First-principles data

* Al(C2H5)2F adsorbed on an aluminum-terminated γ-TiAl(110) slab: rev-vdW-DF2 d_Al–F of the adsorbed species 1.88 Å